Computed values

At the PBEsol level, the band of the bend of OH bonded to Al (one mode per cell) on hydroxylated α-Al2O3(0001) surface with 5.1 terminal and 5.1 bridging OH groups per nm² (simulation cell of 1.4 nm²) (remark: not checked against measurements) shows an infrared intensity (per cell, field normal to the surface) of 500 km/mol. According to PBEsol, the band of the bend of OH bonded to In and Si (one mode per cell) at the reacting site after the step O-SiMe3* + InMe3 → O-InMe2* + SiMe4 (earlier: SiMe3(NMe2) binds at O-H and loses NMe2 as HNMe2) on (101)-oriented alpha-cristobalite SiO2 with 4.9 Q3 Si-OH surface sites per nm² (simulation cell of 1.6 nm²) (remark: not checked against measurements; another conformer than in r2SCAN+rVV10; the product may have lower forms; rough, from few k-points) has an infrared intensity (per cell, summed over both in-plane directions) of 65 km/mol. According to PBEsol, the band of the antisymmetric C-H stretch of CH3 bonded to Al (2 modes per cell) at the reacting site after the step SiMe3* → SiMe2* + Me* (earlier: SiMe3(NMe2) dissociates at its bond to NMe2) on uncovered (111) face of aluminum (simulation cell of 1.1 nm²) (remark: not checked against measurements; the product may have lower forms) has an infrared intensity (per cell, field normal to the surface) of 1.4 km/mol. At the rev-vdW-DF2 level, the band of the symmetric N-C stretch of CH3 bonded to N (2 modes per cell) at the reacting site before the step N-Hf(NH2)(NMe2)2* + NH3 → N-Hf(NH2)2(NMe2)* + HNMe2 (earlier: Hf(NMe2)4 binds at N-H and loses NMe2 as HNMe2, then NH3 replaces the grafted group's NMe2 with NH2, releasing HNMe2) on β-Si3N4(0001) with surface densities of 6.0 nm⁻² for NH2 and 6.0 nm⁻² for NH (simulation cell of 1.5 nm²) (remark: not checked against measurements) shows an infrared intensity (per cell, field normal to the surface) of 0.7 km/mol. At the r2SCAN+rVV10 level, the band of the antisymmetric deformation of SiH3 bonded to Si (2 modes per cell) at the reacting site after the step Si2H6(g) → Si2H5* + H* (at neighbouring atoms of two dimers in one row (bare Ge and bare Ge)) on clean Ge(001)-2×1 (2.6 nm² cell) (remark: not checked against measurements; the product may have lower forms) shows an infrared intensity (per cell, field normal to the surface) of 56 km/mol. At the r2SCAN+rVV10 level, the band of the antisymmetric Ru-C stretch of CH bonded to two C and Ru (mixed with the symmetric Ir-C stretch of CH bonded to two C and Ir; skeletal bend at CH bonded to two C and Ru; 2 modes per cell) at the reacting site after the step RuCp2 → Ru(C5H5)* + C5H5* on Ir(111), with a quarter layer of O in fcc hollows (2×2) (1.0 nm² cell) (remark: not checked against measurements; the product may have lower forms) shows an infrared intensity (per cell, field normal to the surface) of 1.0 km/mol. At the r2SCAN+rVV10 level, the band of the scissor of NH2 bonded to two Rh (2 modes per cell) at the reacting site after the step N2H4 → NH2* + NH2* (N2H4 dissociates at its N-N bond) on uncovered (111) face of rhodium (simulation cell of 1.0 nm²) (remark: not checked against measurements; the product may have lower forms) shows an infrared intensity (per cell, field normal to the surface) of 53 km/mol. At the rev-vdW-DF2 level, the band of the rock of CH3 bonded to Si (the 3rd highest in wavenumber of 3 such; one mode per cell) at the reacting site after the step O-H* + SiMe3(NMe2) → O-SiMe3* + HNMe2 on saturated GaAs(110) with one Ga–OH bond per topmost Ga and one As–H bond per topmost As (simulation cell of 1.4 nm²) (remark: not checked against measurements; the product may have lower forms) shows an infrared intensity (per cell, field normal to the surface) of 0.1 km/mol.